formula  space group  theory  result
Ga9Pd3Sr2  C2/c, No. 15  r²SCAN  formation energy -0.55 eV/atom
V4SiSb2  I4/mcm, No. 140  r²SCAN  largest spin moment within a sphere 1.49 μB; mean spin splitting in the top 1 eV of filled states 0.016 eV; mean spin splitting in the bottom 1 eV of empty states 0.016 eV; largest spin polarisation of a current 0.0 %; best other order less best altermagnet 89 meV per magnetic atom